First-principles data

Within HSE06, Ta₆CN₅ [P6̄m2, #187] is found to have an average volume per atom of 10.8 Å³/atom.